Q: What does PBE give for Ba2Sb in I4/mmm (+5.4% shear strain between [110] and [001])?
A: The near-Fermi-level density of states (DOS, window half-width ≈ 0.2 eV) is 0.593 states/eV per atom, the elastic strain energy is 4.590 meV atom⁻¹ and the shear stress τ is 0.634 GPa.

Task: estimate the revPBE result for MoHfCN in P4/mmm, #123.
Answer: near-Fermi-level density of states (DOS, window half-width ≈ 0.2 eV) 0.606 states/eV per atom and mean magnitude of the group velocity on the Fermi surface 5.255 10⁵ m/s

Task: estimate the PBE result for Mn2AlC2 in Cmmm (on the lattice of Mn2AlB2).
Answer: near-Fermi-level density of states (DOS, window half-width ≈ 0.2 eV) 0.435 states/eV per atom and max. atomic spin moment m$_s$ 1.438 Bohr magnetons

Q: What does RPBE give for IrMnO$_4$ in Cmmm, #65 (remark: not the ground state)?
A: The near-Fermi-level density of states (DOS, window half-width ≈ 0.2 eV) is 0.477 states/eV per atom, the spin polarization near E$_F$ is 49.28 % and the max. atomic spin moment m$_s$ is 2.942 Bohr magnetons.